Computed values

Be2C (space group Fm-3m) | r²SCAN+rVV10 | shear modulus G 244 GPa | Young modulus 526 GPa; vs measured: Young's modulus = 314 GPa (antifluorite, 273 K)
CaSnTe2 (space group P4/nmm) | HSE06 hybrid DFT | computed E$_{g}$^dir 0.91 eV